Calculated properties

Formula; System; Method; Remark; Binding energy Eb of the carbon 1s level with respect to the Fermi energy after calibration to one experimental line [eV]
Ru(0001), with a quarter layer of O in hcp hollows (2×2); "C atom (bonded to 3 H and C; one of 3 alike) of intact adsorbed tBuNH2, coverage 0.99 per nm²"; RPBE ΔSCF on r2SCAN+rVV10 geometries; "its lab check passed, but had no case like this; the hole is probably overscreened in this small cell"; 284.65